Calculated properties

polar Pca2₁ phase of HfO2 with 12.5 cat.% Sc and compensating vacancies on 3.12% of O sites, film orientation (111), biaxial strain -2%, one Hf28Sc4O62 SQS, switching path: uniform, via Pbcm, oxygen through the cation planes by DFT-LDA (remark: not checked against measurements; includes an atom's hop to another site) → ΔEsw (switching barrier) 158.9 meV per formula unit, energy difference between the reversed and initial states at fixed dopant positions 6.3 meV per formula unit, Ps along c (ΔP/2) 72.7 μC/cm²